DFT results

InF (indium(I) fluoride) in Pnma, No. 62
functional: r2SCAN+rVV10
mean Bader basin volume (In): 24.1 Å³
mean Bader basin volume (F): 13.7 Å³

SrRhIrGe₂ in P4/nmm, No. 129
functional: r2SCAN
mean Bader basin volume (Sr): 17.0 Å³
mean Bader basin volume (Rh): 20.1 Å³
mean Bader basin volume (Ir): 24.4 Å³
mean Bader basin volume (Ge): 16.2 Å³

SrNiN in Pnma, No. 62
functional: r2SCAN
mean Bader basin volume (Sr): 18.4 Å³
mean Bader basin volume (Ni): 18.9 Å³
mean Bader basin volume (N): 14.8 Å³

ScGaAl₂ in P4/mmm, No. 123
functional: r2SCAN
mean Bader basin volume (Sc): 11.3 Å³
mean Bader basin volume (Ga): 21.8 Å³
mean Bader basin volume (Al): 17.1 Å³

Sr₄YTi₃O₁₂ in Im3̄m, No. 229
functional: r2SCAN
mean Bader basin volume (Sr): 16.6 Å³
mean Bader basin volume (Y): 10.9 Å³
mean Bader basin volume (Ti): 6.7 Å³
mean Bader basin volume (O): 13.6 Å³

CsAg₂ReBr₈ in P1̄, No. 2
functional: r2SCAN+rVV10
mean Bader basin volume (Cs): 37.2 Å³
mean Bader basin volume (Ag): 20.8 Å³
mean Bader basin volume (Re): 14.7 Å³
mean Bader basin volume (Br): 33.5 Å³

Hf₄WIn₃ in P4/mmm, No. 123
functional: r2SCAN
mean Bader basin volume (Hf): 17.3 Å³
mean Bader basin volume (W): 22.8 Å³
mean Bader basin volume (In): 25.1 Å³

Y₁₂Co₆Sn in Im3̄, No. 204
functional: r2SCAN
mean Bader basin volume (Y): 20.0 Å³
mean Bader basin volume (Co): 26.3 Å³
mean Bader basin volume (Sn): 48.2 Å³

Ca4IrZn in C2/c
functional: r2SCAN
mean Bader basin volume (Ca): 18.9 Å³
mean Bader basin volume (Ir): 41.5 Å³
mean Bader basin volume (Zn): 56.3 Å³

Sr₃ScRhO₆ in R3̄c, No. 167
functional: r2SCAN
mean Bader basin volume (Sr): 16.0 Å³
mean Bader basin volume (Sc): 9.0 Å³
mean Bader basin volume (Rh): 11.4 Å³
mean Bader basin volume (O): 13.5 Å³

MoFe3Pt12 in P4/mmm
functional: r2SCAN
mean Bader basin volume (Mo): 12.0 Å³
mean Bader basin volume (Fe): 9.6 Å³
mean Bader basin volume (Pt): 16.3 Å³

Sc₅PtGa₄ in P4/mmm, No. 123
functional: r2SCAN
mean Bader basin volume (Sc): 11.7 Å³
mean Bader basin volume (Pt): 26.8 Å³
mean Bader basin volume (Ga): 24.8 Å³

ZnCoCm2O6 in R-3
functional: r2SCAN+U
mean Bader basin volume (Zn): 7.8 Å³
mean Bader basin volume (Co): 6.5 Å³
mean Bader basin volume (Cm): 16.2 Å³
mean Bader basin volume (O): 10.9 Å³

Na₂BiNpO₆ in P2₁/c, No. 14
functional: r2SCAN
mean Bader basin volume (Na): 8.6 Å³
mean Bader basin volume (Bi): 17.5 Å³
mean Bader basin volume (Np): 13.3 Å³
mean Bader basin volume (O): 15.5 Å³

YPdZn in C2/m, No. 12
functional: r2SCAN
mean Bader basin volume (Y): 16.0 Å³
mean Bader basin volume (Pd): 24.3 Å³
mean Bader basin volume (Zn): 18.2 Å³

Mg₃Si₆As₈ in P4₃32, No. 212
functional: r2SCAN
mean Bader basin volume (Mg): 7.3 Å³
mean Bader basin volume (Si): 14.7 Å³
mean Bader basin volume (As): 35.7 Å³